First-principles data

Compound & Symmetry & Case & Functional & Remark & Result \\
\hline
Mo (molybdenum) & Im$\bar{3}$m, cubic & Mo-site Mg impurity at the screw dislocation (b = 1/2⟨111⟩), slip vector 1/2⟨111⟩, line sense along ⟨111⟩, one defect per 8.1 Å of dislocation length & PBEsol & - & shortest interatomic distance to Mg at the core 2.68 angstrom; Loewdin partial charge of the magnesium atom at the dislocation core 1.14 e; separation between the most favourable binding site and the centre of the dislocation core 1.6 angstrom; excess Voronoi volume of the lowest-energy site, evaluated in the undecorated dislocation core 3.3 % \\
additional magnesium atom in the amorphous MgAl$_{2}$O$_{4}$ matrix & - & charge state +2, ground-state site in each structural model, averaged over models & r2SCAN & this method missed its lab check; a learned potential made the glass & shortest interatomic distance from Mg 1.96 angstrom \\
GaAs (gallium(III) arsenide) & F$\bar{4}$3m, cubic & As-core undissociated 60° dislocation with Mg on the Ga site,, Burgers vector 1/2⟨110⟩, line along ⟨110⟩, glide plane (111), core structure: glide set, with a 5/7 ring and a single period, one defect per 16.0 Å of line & r2SCAN & - & nearest-neighbour distance of Mg in the bulk, charge state -1 2.54 angstrom; net charge on the magnesium atom from Löwdin population analysis, for the bulk defect with total charge -1 1.43 e \\
Cu (copper) & Fm$\bar{3}$m, cubic & substitutional Mg on the Cu site at the 1/2⟨110⟩ 60° dislocation, 1/2⟨110⟩(111) slip system, dislocation line along ⟨110⟩, one defect every 7.6 Å along the dislocation & PBEsol & - & shortest interatomic distance to Mg at the core 2.52 angstrom; Loewdin partial charge of the magnesium atom at the dislocation core 0.93 e; separation between the most favourable binding site and the centre of the dislocation core 3.5 angstrom; excess Voronoi volume of the lowest-energy site, evaluated in the undecorated dislocation core 5.9 % \\
extra magnesium atom in amorphous SiO$_{2}$ with an OH content of one group per six Si atoms & - & charge state +2, ground-state site in each structural model, averaged over models & r2SCAN & this method missed its lab check; the glass is a bond-switching model & shortest interatomic distance from Mg 2.04 angstrom \\